First-principles data

Ge DB (back bonds: 2 Ge, 1 O) + H near the Al2O3/Ge(001) interface, in the germanium layer, 0.2 Å away from interface 2 with Al2O3, bottom (001) face | HSE06 (remark: one site in one model; a lower structure may be missing; not checked against measurements) | binding energy Eb (> 0 if bound) with respect to the H interstitial 6.8 Å deep in Ge, for EF at the Ge VBM: 1.49 eV | binding energy relative to interstitial H at a depth of 6.8 Å in the Ge (positive if bound) with the Fermi level at Ge midgap: 2.00 eV | binding energy Eb vs. H_i located 6.8 Å into the Ge (EF at the Ge CBM, positive = bound): 1.37 eV